First-principles data

MgZn4Se5 (I-4), neutral Se interstitial, 30-atom cell by hybrid DFT (HSE06) => maximum displacement of a host atom from its unrelaxed position 1.055 Å
Ag3AuIn4O8 (R-3m, No. 166) by hybrid DFT (HSE06) => density 7.770 g/cm^3, mean nearest-neighbor separation 2.101 Å, a 6.599 Å, lattice parameter c 18.84 Å, mean nearest-neighbour (NN) distance of silver for a coordination number of 2 2.097 Å, mean nearest-neighbour (NN) distance of gold for a coordination number of 2 2.021 Å